{"compound": "Ti3AlO (titanium aluminum oxide)", "space_group": "Cmcm", "system": "(130) surface", "method": "r2SCAN", "WF [eV]": 3.9}
{"compound": "ThWSi2", "space_group": "Pnma", "system": "(101) surface", "method": "LDA", "WF [eV]": 3.7}
{"compound": "Lu2Fe3Al intermetallic", "space_group": "R-3m", "system": "(01-15) surface", "method": "r2SCAN", "WF [eV]": 3.6}
{"compound": "Fe6Ga2Al intermetallic", "space_group": "P-3m1", "system": "(0001) surface", "method": "r2SCAN", "WF [eV]": 4.3}
{"compound": "Pr3CuSi2 (praseodymium copper silicide)", "space_group": "Pnma", "system": "(100) surface", "method": "r2SCAN", "WF [eV]": 3.1}
{"compound": "MgNb2Ru3 intermetallic", "space_group": "P-3m1", "system": "(10-13) surface", "method": "r2SCAN", "WF [eV]": 4.3}
{"compound": "MnFeB (manganese iron boride)", "space_group": "C2/m", "system": "(10-2) surface", "method": "r2SCAN", "WF [eV]": 4.7}
{"compound": "Cu2ZrSn intermetallic", "space_group": "P6_3/mmc", "system": "(21-30) surface", "method": "r2SCAN", "WF [eV]": 4.6}